With HSE12s, we obtain for NbNiSn [#216] a density of states N(E) averaged over approximately E_F ± 0.2 eV of 0.721 states/eV per atom, an average Fermi velocity of 3.611 10⁵ m/s, a Voigt–Reuss–Hill shear modulus of 74.20 GPa, a Hill Young's modulus E_H of 193.2 GPa, an elastic modulus C11 of 263.4 GPa and an elastic modulus C12 of 112.1 GPa.

With rev-vdW-DF2, we obtain for Ta₃In [#123] ((100) plane strained biaxially by +1.2%) a density of states N(E) averaged over approximately E_F ± 0.2 eV of 0.562 states/eV per atom, an average Fermi velocity of 3.614 10⁵ m/s, a strain energy per atom of 3.525 meV per atom and a mean in-plane stress σ_∥ (positive = tensile) of 2.518 GPa.

With DFT (r2SCAN), we obtain for ZrCoNiSi₂ [#119] (-1% uniaxial deformation along [001]) a density of states N(E) averaged over approximately E_F ± 0.2 eV of 0.377 states/eV per atom, a DOS spin polarization near E_F of 8.37 %, a highest spin moment of any atom of 0.998 μB, a strain energy per atom of 0.910 meV per atom and an applied uniaxial stress (σ > 0 for tension) of -2.283 GPa.

Calculations on MnIn [#221] with v2-sregTM (remark: not the ground state) yield a density of states N(E) averaged over approximately E_F ± 0.2 eV of 0.684 states/eV per atom, an average Fermi velocity of 4.099 10⁵ m/s, a DOS spin polarization near E_F of -59.65 % and a highest spin moment of any atom of 3.475 μB.

Calculations on BaSrPdGa [#160] (at 2 GPa) with DFT (PBEsol) yield a density of states N(E) averaged over approximately E_F ± 0.2 eV of 0.976 states/eV per atom and an average Fermi velocity of 3.151 10⁵ m/s.

With DFT (PBEsol), we obtain for V₂TiMoSi₄ [#6] a density of states N(E) averaged over approximately E_F ± 0.2 eV of 0.864 states/eV per atom, a Voigt–Reuss–Hill shear modulus of 80.86 GPa, a Hill Young's modulus E_H of 212.1 GPa, a ν_H of 0.311, an aggregate compressional wave velocity V_P of 7.335 km/s and a polycrystalline shear wave velocity of 3.838 km/s.

With DFT (PBEsol), we obtain for Ti₂ZnSb₃ [#115] a density of states N(E) averaged over approximately E_F ± 0.2 eV of 0.637 states/eV per atom, a Voigt–Reuss–Hill shear modulus of 63.98 GPa, a Hill Young's modulus E_H of 158.3 GPa, an elastic modulus C11 of 171.6 GPa, an elastic modulus C12 of 73.05 GPa and an elastic modulus C13 of 57.82 GPa.

Calculations on MnRh₂Al₃ [#123] (+1.5% biaxial strain in (001), no Poisson relaxation) with HISS (remark: doubtful: the cell isn't fully relaxed) yield a density of states N(E) averaged over approximately E_F ± 0.2 eV of 0.285 states/eV per atom, a DOS spin polarization near E_F of -44.16 %, a highest spin moment of any atom of 4.087 μB, a strain energy per atom of 4.194 meV per atom and a mean in-plane stress σ_∥ (positive = tensile) of 4.341 GPa.